{"formula": "indium germanium tin gallium oxide glass (Ge/(In+Ge+Sn+Ga) = 0.27, Sn/(In+Ge+Sn+Ga) = 0.13, Ga/(In+Ge+Sn+Ga) = 0.08)", "xc": "r2SCAN", "remark": "a learned potential made the glass", "static dielectric constant ε0": 13.5}
{"formula": "bismuth titanium oxide glass (Ti/(Bi+Ti) = 0.31)", "xc": "r2SCAN with HSE06's shift", "remark": "a learned potential made the glass", "calculated Tauc gap energy ET [eV]": 3.41, "n (λ = 633 nm)": 2.422}
{"formula": "glassy Ni-Al-W (29 at.% Al and 25 at.% W, balance Ni)", "xc": "r2SCAN", "remark": "a learned potential made the glass", "mass density ρm [g cm⁻³]": 10.35, "mean coordination number ⟨r⟩": 12.4, "mean bond length [Å]": 2.636, "formation energy per atom (E_form) [eV per atom]": -0.140}
{"formula": "amorphous Sn57In20Ga14Al9 oxide", "xc": "r2SCAN+rVV10", "remark": "a learned potential made the glass", "mass density ρm [g cm⁻³]": 6.297, "modulus of elasticity [GPa]": 126, "cation coordination number (mean)": 5.60, "mean bond length [Å]": 2.049, "formation energy per atom (E_form) [eV per atom]": -1.90}